Computed values

Calculations on GeSc₂S₄ (space group R3m) with rVV10 yield a heat of formation of -1.54 eV per atom.

With HSE, we obtain for the barium bismuth sulfide BaBiS₃ (space group Imma) a heat of formation of -0.93 eV per atom.

Calculations on the V-Ir-Ga compound V₂Ir₃Ga (space group P4/mmm) with r²SCAN yield a heat of formation of -0.54 eV per atom.

Calculations on A15 V₃Al with GGA-PBEsol yield a heat of formation of -0.13 eV per atom.

Calculations on Cu2SnO2 (space group C2/c) with HSE (remark: doubtful: it includes the strain energy of another functional's geometry) yield a heat of formation of -0.80 eV per atom.

With DFT-LDA, we obtain for the calcium magnesium telluride Ca₂MgTe₃ (space group P-3m1) a heat of formation of -1.40 eV per atom.

With r2SCAN+SOC, we obtain for the barium zinc germanide BaZnGe₃ (space group I4mm) a heat of formation of -0.34 eV per atom.

With r²SCAN, we obtain for the vanadium tungsten carbide V₂W₃C₅ (space group Amm2) a heat of formation of -0.19 eV per atom.